zinc-blende BP in No. 216, hydrogen replacing phosphorus, q = -1, S = 1/2, H displaced from the lattice site / r²SCAN / H displacement from the ideal lattice site: 0.85 Å